Simulation summary

VNi3RuSi3 (I212121)
functional: PBEsol
formation energy: -0.47 eV/atom

Al$_2$YLa (Fm$\bar{3}$m), neutral boron interstitial defect (B$_\text{i}$), pure-element reservoirs, 32-atom supercell
functional: OFR2
remark: doubtful: it includes the strain energy of another functional's geometry
energy of formation: 0.72 eV

NiPt$_3$La$_3$ (Imm2)
functional: PBEsol
density of states N(E) averaged over approximately E$_F$ ± 0.2 eV: 0.729 states/eV per atom
G$_H$: 21.88 GPa
polycrystalline Young's modulus (Hill): 61.07 GPa
Poisson's ratio (Voigt–Reuss–Hill average): 0.396
polycrystalline longitudinal sound velocity: 3.381 km s⁻¹
shear sound speed (polycrystalline): 1.405 km s⁻¹

NbTaCr$_2$C$_4$ (R$\bar{3}$m)
functional: SevenNet-0 (machine-learned potential)
remark: without LO-TO splitting
highest-frequency Γ mode without LO–TO splitting: 667 cm⁻¹

Sn$_3$CdSe$_4$ (R$\bar{3}$m)
functional: PBEsol
remark: without LO-TO splitting
highest-frequency Γ mode without LO–TO splitting: 160 cm⁻¹

USb$_2$ (P4/nmm), neutral interstitial antimony (Sb$_\text{i}$), U-rich environment, 24 atoms per supercell
functional: r2SCAN
remark: doubtful: it includes the strain energy of another functional's geometry
energy of formation: 1.17 eV

Al$_2$Co (Fm$\bar{3}$m)
functional: PBEsol+DMFT
max. long-lived d moment (PM state): 0.131 μ_B
largest instantaneous d-shell magnetic moment: 1.304 μ_B
quasiparticle mass renormalisation: 1.256

NiCo$_2$Ta (R$\bar{3}$m), (0001) surface, 6.2 Å thick film
functional: MACE-MPA-0 (machine-learned potential)
surface energy σ: 2.65 J m-2

Rh$_7$W (Fm$\bar{3}$m), neutral rhodium-on-tungsten antisite (RhW), 32 atoms per supercell
functional: mBEEF
density of states N(E) averaged over approximately E$_F$ ± 0.4 eV: 1.097 states/eV per atom

PdPtF$_5$ (C2/c), silver replacing platinum (AgPt), site fraction 1/4
functional: r2SCAN
density of states N(E) averaged over approximately E$_F$ ± 0.4 eV: 0.304 states/eV per atom

PtCa$_2$P (Amm2), (010) surface, 8.6 Å thick film
functional: r2SCAN
E$_{vac}$ − E$_F$: 2.96 eV

AlCoRh$_2$ (P3m1)
functional: PBEsol
remark: without LO-TO splitting
highest-frequency Γ mode without LO–TO splitting: 362 cm⁻¹

orthorhombic BaSi$_2$, magnesium replacing silicon (MgSi) (site 2 of 3), site fraction 1/16
functional: PBEsol
computed widest band gap in the vicinity of the Fermi level: 0.329 eV
computed HOMO-LUMO energy gap ΔE$_{HL}$: 0.329 eV
observed: undoped BaSi2 (Pnma): band gap 1.3 eV

rock-salt MgSe (Fm-3m), V substituting for Mg, 1 in 16
functional: PBEsol
M$_{tot}$ per cell: 2.999 μ_B
largest single-site spin moment (m$_{max}$): 2.524 μ_B

GaAl$_5$Mn$_2$ (Pnnm)
functional: PBEsol
mass density: 4.112 g/cm^3
average distance from each atom to its closest neighbor: 2.399 angstrom
a-axis length: 6.125 angstrom
lattice parameter b: 6.199 angstrom
unit-cell parameter c: 6.690 angstrom
mean nearest-neighbour (NN) distance of gallium for a coordination number of 2: 2.376 angstrom

WVAsP (Pmn2$_1$), (010) surface, 5.7 Å thick film
functional: PBEsol+DMFT
max. long-lived d moment (PM state): 0.412 μ_B
largest instantaneous d-shell magnetic moment: 1.906 μ_B
quasiparticle mass renormalisation: 1.253

Zr$_3$HfSe$_6$Te$_2$ (Cm), bromine replacing selenium (BrSe) (site 4 of 6), site fraction 1/24
functional: HSE06+D3(BJ)
computed widest band gap in the vicinity of the Fermi level: 0.344 eV
computed HOMO-LUMO energy gap ΔE$_{HL}$: 0.000 eV

Bi$_3$SbSTe$_5$ (Cm), neutral copper interstitial defect (Cu$_\text{i}$), 30 atoms per supercell
functional: rVV10
computed widest band gap in the vicinity of the Fermi level: 0.260 eV
computed HOMO-LUMO energy gap ΔE$_{HL}$: 0.000 eV

ZnPd$_8$Mg$_2$ (Cmmm), indium replacing magnesium (InMg), site fraction 1/6
functional: r2SCAN
a-axis length: 5.641 angstrom
lattice parameter b: 5.640 angstrom
unit-cell parameter c: 10.80 angstrom
doped-site bond distance d$_{avg}$, averaged over the 12 nearest neighbours: 2.808 angstrom
ΔV$_{atom}$/V$_{atom}$: 0.634 %

ZnSnS$_2$, copper replacing zinc (CuZn) in a sheet, site fraction 1/8
functional: HSE12
remark: doubtful
VBM depth below vacuum: 6.43 eV

Rh$_2$Mg (Fd$\bar{3}$m), lead replacing magnesium (PbMg), with 25% lead
functional: HSE06
density of states N(E) averaged over approximately E$_F$ ± 0.4 eV: 0.603 states/eV per atom

Au$_5$MgSr (I$\bar{4}$m2), (100) surface, 3.6 Å thick film
functional: PBEsol
remark: doubtful
density of states N(E) averaged over approximately E$_F$ ± 0.2 eV: 0.392 states/eV per atom

SnIn$_2$Br$_2$I$_2$ (C2/m)
functional: HSE06
computed minimum vertical band gap: 2.067 eV

Al$_3$Cu$_3$NbTa (P4mm), gold replacing copper (AuCu) (next to 2 Al, 6 Cu, 2 Nb and 2 Ta), site fraction 1/12
functional: PET-OMat-S (machine-learned potential)
substitution energy E$_{sub}$: -0.17 eV

HgCdZn$_2$Se$_4$ (I$\bar{4}$2m)
functional: PBEsol
atomic volume: 25.3 Å³ per atom

InAsS3, sheet
functional: r2SCAN
computed widest band gap in the vicinity of the Fermi level: 1.292 eV
computed HOMO-LUMO energy gap ΔE$_{HL}$: 1.292 eV

W$_2$InScO$_8$ (P$\bar{3}$m1)
functional: N12
median photon energy of the optical transitions: 6.684 eV

theta-CuAl$_2$ (I4/mcm), tantalum replacing copper (TaCu), with 6.25% tantalum
functional: PBEsol
density of states N(E) averaged over approximately E$_F$ ± 0.4 eV: 0.364 states/eV per atom

Cd8SSe2Te5 (Pmm2)
functional: HSE06
computed widest band gap in the vicinity of the Fermi level: 1.192 eV
computed HOMO-LUMO energy gap ΔE$_{HL}$: 1.192 eV

Ti5Ge3 (Fmmm), neutral Ti vacancy (14-fold site), 32-atom cell, Ti-rich
functional: r2SCAN
energy of formation: 2.34 eV

Sc$_{10}$Ge$_4$N$_3$ (I4/mmm), sulfur replacing nitrogen (SN) (site 1 of 2), site fraction 1/6
functional: PBEsol
substitution energy E$_{sub}$: 2.71 eV

Zn$_3$Ag$_9$Sr (P$\bar{1}$), neutral vacancy on the silver sublattice (VAg) (14-fold site), pure-element reservoirs, 26-atom supercell
functional: MACE-MPA-0 (machine-learned potential)
energy of formation: 0.66 eV